Simulation summary

| formula | case | functional | remark | defect-induced In 3d BE shift in the initial-state approximation (one atom, 2.5 Å from the defect center) [eV] | defect-induced Al 2p BE shift in the initial-state approximation (one atom, 2.5 Å from the defect center) [eV] | defect-induced O 1s BE shift in the initial-state approximation (one atom, 2.5 Å from the defect center) [eV] | defect-induced O 1s BE shift in the initial-state approximation (one atom, 2.6 Å from the defect center) [eV] | defect-induced O 1s BE shift in the initial-state approximation (one atom, 2.7 Å from the defect center) [eV] | defect-induced O 1s XPS binding energy shift in the initial-state approximation for the one atom of the lower-valued of 2 types located 2.8 Å from the center of the defect [eV] |
|---|---|---|---|---|---|---|---|---|---|
| amorphous Al2O3 on amorphous InGaZnO4 | O vacancy (charge +2; 2.0 Å into the amorphous Al2O3 from the interface; nearest its centre are In at 2.5 Å, Al at 2.5 Å and O at 2.5 Å) in a stack | PBEsol on HSE06 geometries | atoms' shifts narrowly missed their lab check; one small model of the interface; includes a wider rearrangement of the stack | 0.56 | 0.26 | 0.90 | -0.81 | 0.20 | 0.27 |